Simulation summary

individual N atom on an uncovered RuAl(110) substrate | RPBE (remark: the same calculation in r2SCAN+rVV10 missed its lab check on barriers) | activation energy for adatom hopping along the easiest direction 1.126 eV
individual Sb atom on the (111) surface of Al | RPBE (remark: the same calculation in r2SCAN+rVV10 missed its lab check on barriers) | activation energy for adatom hopping along the easiest direction 0.219 eV
single Co adatom on the Mo(110) surface whose outermost layer is one-quarter Cu | r2SCAN+rVV10 (remark: not checked against measurements; functionals disagree on its spin; the added element's arrangement is assumed) | activation energy for adatom hopping along the easiest direction 0.555 eV
a single O adatom on W(100) | RPBE (remark: the same calculation in r2SCAN+rVV10 missed its lab check on barriers) | activation energy for adatom hopping along the easiest direction 0.515 eV | second-lowest directional hopping barrier for surface diffusion 0.570 eV
single Co adatom on the Ru(0001) surface whose outermost layer is one-quarter W | PBEsol (remark: not checked against measurements; the added element's arrangement is assumed) | activation energy for adatom hopping along the easiest direction 0.308 eV
individual F atom on the (110) surface of Rh | PBEsol (remark: the same calculation in r2SCAN+rVV10 missed its lab check on barriers) | activation energy for adatom hopping along the easiest direction 0.159 eV | second-lowest directional hopping barrier for surface diffusion 0.212 eV
isolated V adatom on F-passivated Si(111) with one F per top-layer Si atom | HSE06//r2SCAN+rVV10 (remark: the same calculation in r2SCAN+rVV10 missed its lab check on barriers; the program warned about an electronic state; an idealized termination) | activation energy for adatom hopping along the easiest direction 0.205 eV
single Ag atom adsorbed on monolayer 1T-PtS2 | HSE06//r2SCAN+rVV10 (remark: the same calculation in r2SCAN+rVV10 missed its lab check on barriers; the program warned about an electronic state; may depend on the cell and k-mesh) | activation energy for adatom hopping along the easiest direction 0.191 eV